crystal	symmetry	system	functional	remark	electron affinity χ [eV]	measured
LaTiAlGe2	I-4m2	(100) surface, 4.1 Å film	HSE	doubtful: this k-mesh is coarse for a metal	4.06	-
Al5As3Sb2(0 1 0) surface	Imm2	t_film = 10.4 Å	SCAN	-	4.50	-
CdSe	P42/mnm	(001) surface, 8.6 Å film	r²SCAN	-	4.11	CdSe (hexagonal, P63mc): electron affinity = 4.95 eV
MgCdHg3S5	R3m	(11-20) surface, 6.2 Å film	GGA-PBEsol	-	4.35	-
SnO2(1 0 0) surface	Pnma	t_film = 9.2 Å	r2SCAN+D3(BJ)	-	6.36	SnO2 (rutile, P42/mnm): electron affinity = 4.5 eV (approximate, from conduction band minimum versus vacuum)
InSbO3	R-3	atomically thin sheet, 3 monolayers	rev-vdW-DF2	-	2.63	-
AgCd2GaS4(1 0 0) surface	I-42m	t_film = 5.7 Å	r²SCAN	-	4.47	-
NiWO4(0 0 1) surface	P21/c	t_film = 7.5 Å	r²SCAN	doubtful: the cell's symmetry or starting geometry may have kept it from a lower structure	5.09	-
Pb2GeBr6	P-31m	atomically thin sheet, 2 monolayers	rVV10	-	4.52	-
Mg2RuH6(1 1 1) surface	Fm-3m	t_film = 7.6 Å	vdW-DF-C09	-	2.20	-
RbKZn2P2(11-20) surface	P-3m1	t_film = 4.0 Å	HSE12	-	1.41	-
Te2O3F2	P-1	atomically thin sheet, 1L nanosheet	r2SCAN+rVV10	-	3.54	-
K2NiF4-type Ba2ZrO4(1 0 0) surface	-	t_film = 10.4 Å	SOGGA	-	1.11	-
MgS(0 0 1) surface	P42/mnm	t_film = 10.2 Å	revTPSS	-	2.64	-
Fe2P2O7(0 1 0) surface	C2/m	t_film = 4.0 Å	HSE	doubtful	2.63	-
Ba2PbF6(0 0 1) surface	Immm	t_film = 12.8 Å	SOGGA	-	0.62	-
NiSe2	-	Br on the Se site (Br_Se) in a sheet, 5.56% Br-doped	MS1	-	4.99	-
MnPt2Se6	C2/m	atomically thin sheet, 1L nanosheet	rVV10	-	4.96	-
SrSnS3(11-20) surface	R-3	t_film = 10.2 Å	r2SCAN+rVV10	-	4.59	-
LaBiO2Te(1 0 0) surface	I4mm	t_film = 4.0 Å	r2SCAN+D4	-	2.67	-
NaAlPo2(1 0 1) surface	I4/mcm	t_film = 5.3 Å	HSE	-	2.74	-
IrPTe(0 0 1) surface	Pbca	t_film = 18.3 Å	TASK	-	3.84	-
InGaPSb(1 0 0) surface	Pmm2	t_film = 10.5 Å	GGA-PBEsol	-	4.12	-
BeCN2(1 1 0) surface	I-42d	t_film = 8.1 Å	HSEsol	-	1.52	-